Simulation summary

GGA-PBEsol run on Cu in No. 225, atomic phosphorus adsorbed on the (111) surface, unreconstructed, with the B step (close-packed, with a triangular microfacet), on the vicinal (332) surface with terraces 11.7 Å wide, one P per 7.6 Å of step, with P at the step, bonded to 1 Cu of the step's edge, 1 Cu of the terrace and 2 Cu of the step's foot (remark: not checked against measurements; on a coarse k-mesh; may be a saddle) finished: energy above the most favorable binding site at the step = 0.46 eV
GGA-PBEsol run on W in Im-3m, adsorbed atomic Cl on the (110) surface, unreconstructed, with the step along [1-11], on the vicinal (5 4 -1) surface with terraces 11.6 Å wide, one Cl per 8.2 Å of step, with Cl at the step, bonded to 2 W of the terrace and 1 W of the step's foot (remark: not checked against measurements; on a coarse k-mesh; may be a saddle) finished: energy above the most favorable binding site at the step = 0.85 eV